Calculated properties

Within HISS, the ScIn3S6 (010) surface (P2_1/m) (5.7 Å slab) is found to have a computed Eg of 2.5 eV. Within HSEsol, a (101) thin film of RhSn2 (ca. 11 Å thick, outermost tin exchanged for gallium) is found to have a computed Eg of 0.0 eV. ordered Ta0.25Nb0.75Ru3 (Im-3m) was studied in DFT-LDA, where its computed Eg equals 0.0 eV. Within HSE03, the Cd4ZnS3Se2 (010) surface (Cm) (4.1 Å slab) is found to have a computed Eg of 2.9 eV. the MnPdAl2 (110) surface (P4/mmm) (4.0 Å slab) was studied in PBEsol+DMFT, where its computed Eg equals 0.0 eV. A (10-10) film of RhPdAs (about 11 Å thick (on the ordered crystal's own axes)) was studied in PBEsol+DMFT, where its computed Eg equals 0.0 eV. Within GW (G₀W₀@r²SCAN), RuPS (P2_1/c) is found to have a computed Eg of 1.1 eV. Within rev-vdW-DF2, the (100) surface of Bi2S2Se (Immm) (12.2 Å film) (remark: doubtful: the cells may differ in a second way, such as a distortion that only some of them made, so their differences needn't come from the stated change) is found to have a computed Eg of 1.4 eV. Within HSE12s+SOC, HfZr2 (P6/mmm) is found to have a computed Eg of 0.0 eV. In experiments on HfZr2 (phase not stated), the band gap is 0 eV (a metal, no gap). the Rh5Pt (110) surface (P4/mmm) (7.6 Å slab) was studied in MS0, where its computed Eg equals 0.0 eV. Na2LaSbTe4 (P2/m) was studied in DFT-LDA, where its computed Eg equals 0.9 eV. Within r²SCAN-L, Mg2Cd4S4TeSe (Cm) is found to have a computed Eg of 1.6 eV.